We ran HSE06 hybrid DFT on a neutral P vacancy (site 1 of 2) in In3N2P in P3m1 (36-atom cell, chemical potentials of the pure elements) (remark: doubtful: it includes the strain energy of another functional's geometry) and found that its defect formation energy is 0.40 eV.